| Compound | Space group | Case | Method | Remark | Result |
|---|---|---|---|---|---|
| gas-phase reaction Hf(NMe2)3(NEtMe) → HfH(NMe2)3 + MeN=CHMe | - | - | CCSD(T)//PBE0-D3(BJ) | not checked against measurements; the saddle lies below the separated products | enthalpy of activation at 298 K (one step) 163.3 kJ/mol |
| α-quartz silica | - | B_Si defect, net magnetization 2 μB (q = +1), 1 μB (q = 0), metastable geometry for q = 0 | HSE06 | the same atoms are lower as another defect; from an extrapolated curve; such values missed their lab check | Franck–Condon shift d_FC in charge state +1, from the geometry of charge state 0 0.96 eV; HR factor, q = +1, starting at the q = 0 geometry 25 |
| hydrogen interstitial (H_i) in a-In-Ga-Zn-O with In:Ga:Zn = 1:1:2 | - | sample-averaged | DD-PBE0 | a learned potential made the glass; not checked against measurements; some of its traps are shallow in r2SCAN, and may ionise in a larger cell | depth of the thermodynamic transition level ε(+1/-1) below the CBM, using the most stable site for each charge -0.09 eV |
| clean (100) surface of silicon with p(2×2) ordering of buckled dimers | - | C atom (bonded to 3 H and C; one of 2 alike) of intact adsorbed acetylacetone (enol), coverage 0.85 × 10¹⁴ cm⁻² | r2SCAN ΔSCF on r2SCAN+rVV10 geometries | not checked against measurements; at best metastable, as a reacted form is lower | C 1s XPS chemical shift vs. C bonded to 3 H and one C (1.49 Å bond to its heavy neighbor) in gaseous acetylacetone -1.50 eV; initial-state part of the C 1s shift (relative to C bonded to 3 H and C in gaseous Hacac, 1.49 Å from its heavy neighbour) 0.18 eV; final-state (screening) part of the C 1s shift (relative to C bonded to 3 H and C in gaseous Hacac, 1.49 Å from its heavy neighbour) -1.68 eV |
| A-type lanthanum oxide | - | Znᵢ defect, in the most stable geometry along its diffusion pathway | HSE06 | not checked against measurements | lowest principal elastic dipole moment at charge 0 (positive sign: defect expands the lattice) 7.7 eV; P_2 (q = 0), elastic dipole tensor eigenvalue with P_1 ≤ P_2 ≤ P_3 (positive for expansion) 11.7 eV; P_1 in the 0 charge state (elastic dipole principal values ordered P_1 ≥ P_2 ≥ P_3, positive for dilatation of the crystal) 13.5 eV |
| gaseous CH2=CMeCOOMe | - | name: methyl methacrylate | binary-encounter-Bethe (BEB) theory on Hartree-Fock orbitals with an ωB97M-V threshold | not checked against measurements | total electron-impact ionization cross section at 70 eV 13.6 Å²; total electron-impact ionization cross section at 100 eV 13.6 Å²; total electron-impact ionization cross section at 200 eV 11.2 Å²; total electron-impact ionization cross section at 500 eV 6.79 Å²; total electron-impact ionization cross section at 1000 eV 4.17 Å² |
| monoclinic ordered Hf₀.₅Zr₀.₅O₂ | Pc | Si_Hf defect, polar orthorhombic phase, Hf and Zr in alternate (001) planes, charge 0, atom: O with 2 Zr at 2.04 to 2.17 Å and 1 Hf at 2.07 Å, 2.4 Å from the defect | PBEsol ΔSCF on r2SCAN geometries | such values missed their lab check | O 1s XPS chemical shift vs. the equivalent site in the defect-free crystal -0.75 eV; O 1s XPS chemical shift vs. the mean of all oxygen sites in the defect-free crystal -0.52 eV |
| product complex of the gas-phase silylation Ir(MeCp)(cod) + SiH4 → Ir(SiH3)(cod) + MeCpH | - | singlet; MeCpH: 1-methylcyclopentadiene, cod: 1,5-cyclooctadiene | ωB97X-D3(BJ) | - | d(H–C) for the bond formed by the reaction 1.10 Å; MBO(H–C) for the bond formed during the reaction 0.95 |
| 4H-silicon carbide | - | C_Si–Cl_C complex, 4H polytype, charge +3, Cs symmetry, local vibrational mode: the 4th highest of 4, mostly of atoms other than the defect's C, in a phonon gap | r²SCAN | - | fraction of the mode's kinetic energy on one C atom 1.52 Å from the defect C atom 0.47; fraction of the mode's kinetic energy on one C atom 1.53 Å from the defect C atom 0.22; fraction of the mode's kinetic energy on one C atom 1.54 Å from the defect C atom 0.05 |
| non-crystalline In-Ga oxide of metal composition In:Ga = 1:2 | - | Ga atom (bonded to 5 O; 2.78 Å from the defect) at interstitial H (charge +1; as a hydroxyl; nearest metals Ga at 2.4 Å, Ga at 2.4 Å, Ga at 2.7 Å, Ga at 2.8 Å and Ga at 3.0 Å) | LAK on r2SCAN geometries | such values missed their lab check; a learned potential made the glass; includes a lasting rearrangement of the glass | ⁷¹Ga NMR quadrupolar coupling parameter C_Q 22.2 MHz |
| dissociative ionization of gaseous AlH(OH)₂ to AlH(OH)⁺ + OH + 2e⁻ by electron impact | - | - | r2SCAN-D4//ωB97X-D3(BJ) | not checked against measurements | thermodynamic energy threshold E_thr at 0 K 12.57 eV |
| the gas-phase oxidative addition MoCp(CO)(NO) + H2O → MoHCp(OH)(CO)(NO) | - | - | CCSD(T)//ωB97X-D3(BJ) (ωB97X-V for some structures) | the same calculation in ωB97M-V missed its lab check on transition metals' reaction enthalpies | ΔH_rxn at 298 K -76.2 kJ/mol |